Calculated properties

- TiSi in Pnma, dissolved Mg, rich limits set by the pure elements or spontaneous vacancies, ignoring other compounds: PBEsol on r2SCAN geometries (remark: the same calculation in r2SCAN missed its lab check; this route is in doubt) equilibrium activation energy for diffusion by the Si vacancy mechanism, relative to its most stable site (Ti-rich limit) 4.13 eV, Q (V_Si mechanism, equilibrium, Si-rich, from the most stable site) 7.95 eV
- NiSi in Pnma, orthorhombic, Cd impurity, chemical-potential range limited by precipitation of the pure elements or by vacancies forming spontaneously, without other compounds as competing phases: PBEsol on r2SCAN geometries (remark: the same calculation in r2SCAN missed its lab check; this route is in doubt) equilibrium activation energy for diffusion by the Si vacancy mechanism, relative to its most stable site (Ni-rich limit) 2.43 eV, Q (V_Si mechanism, equilibrium, Si-rich, from the most stable site) 3.61 eV